Calculated properties

Calculations on an O atom (bonded to 1 In, 1 Ga and 2 Zn at 2.00 to 2.36 Å) in non-crystalline InGaZnO4 formed by cooling at 3 kelvin per picosecond (non-defective cell, melt-quench realization 3) with r2SCAN with semicore states (remark: such values missed their lab check; a learned potential made the glass) yield a quadrupole coupling C_Q of ¹⁷O of 2.35 MHz.